compound, symmetry, system, functional, remark, result
monoclinic HfO2, P21/c, "W on Hf's site next to a vacancy of O, on the O site with 3 Hf neighbours at a mean 2.08 Å, net spin 3 μB at charge -1 and 2 μB at charge -2", hybrid DFT (HSE06), the spin is unsure, generalised configuration coordinate offset ΔQ between the -1 and -2 charge states 2.93 amu^½ Å; peak atomic displacement for the -1/-2 charge-state pair 0.17 angstrom
3C-SiC, F-43m, "vanadium (V, which isn't a vacancy) on Si's site, net spin 1 μB at charge 0 and 2 μB at charge -1", DD-r2SCAN, -, generalised configuration coordinate offset ΔQ between the 0 and -1 charge states 0.61 amu^½ Å; peak atomic displacement for the 0/-1 charge-state pair 0.06 angstrom
beta-Ga2O3, C2/m, "Rh on Ga's site, on the Ga site with 6 O neighbours at a mean 2.00 Å, net spin 2 μB at charge +2 and 1 μB at charge +1", HISS, -, generalised configuration coordinate offset ΔQ between the +2 and +1 charge states 1.60 amu^½ Å; peak atomic displacement for the +2/+1 charge-state pair 0.09 angstrom
HfZrO4, Pc, "Al on Zr's site next to interstitial H, net spin 0 μB at charge 0 and 1 μB at charge -1", DFT (r2SCAN), one charge is never the lowest (negative U); one charge would lose its carrier to a band, generalised configuration coordinate offset ΔQ between the 0 and -1 charge states 2.16 amu^½ Å; peak atomic displacement for the 0/-1 charge-state pair 0.19 angstrom